| Compound | Space group | Case | Functional | Remark | Result |
|---|---|---|---|---|---|
| Nb6AlSi2C3 | Cmcm | - | WC | doubtful: the average over energy may be far from the value at the Fermi level itself, and can even change the other way | DOS within ~0.4 eV of E_F 0.405 states/eV per atom |
| PtPd3Se8 | C2/m | - | LDA | - | DOS within ~0.4 eV of E_F 0.389 states/eV per atom |
| Zr₃Ti₃CoSe₂ | P6̄2m | substitutional Cl impurity at the Se site, doped with 25% chlorine | HSEsol | - | DOS within ~0.4 eV of E_F 0.477 states/eV per atom |
| MgRh₄Zn₂Ge | P4/mmm | - | HSE12s | - | atomic volume 13.5 Å^3/atom |
| Ni₂Au₃CuSn₆ | P3̄m1 | neutral Sn vacancy (site 1 of 3), 36 atoms per supercell, pure elements as reference | PET-OMat-S (machine-learned potential) | - | E_form 1.18 eV |
| RhAuCuZn | F4̄3m | (110) face, 10.6 Å thick film | rMS-RPBEl | - | DOS within ~0.2 eV of E_F 0.379 states/eV per atom |
| Hf₈C₃N₂ | C2/m | substitutional Se impurity at the C site (site 2 of 2), substituted fraction x = 1/6 | r²SCAN | - | unit-cell parameter a 11.36 Å; unit cell dimension b 6.563 Å; unit-cell parameter c 5.707 Å; average nearest-neighbor distance at the 6-coordinate dopant site 2.494 Å; lattice volume change on a per-atom basis 3.549 % |
| AcRhH₆ | R3̄m | substitutional Ni impurity at the Rh site, substituted fraction x = 1/4 | SevenNet-l3i5+D3(BJ) (machine-learned potential) | - | substitution energy 0.50 eV |